Simulation summary

melt-quenched amorphous InGaZnO₄ (quench rate 270 K/ps), O atom (bonded to 1 In and 2 Ga; 3.05 Å from the defect) at an O vacancy holding one H (charge +1; as H on metal; the missing O was bonded to 1 In, 1 Ga and 2 Zn; nearest metals Zn at 1.6 Å, In at 2.2 Å, Zn at 2.6 Å, Ga at 3.1 Å and In at 3.4 Å) | LAK on r2SCAN geometries (remark: such values missed their lab check; a learned potential made the glass; includes a lasting rearrangement of the glass) | ¹⁷O QCC (C_Q): 4.63 MHz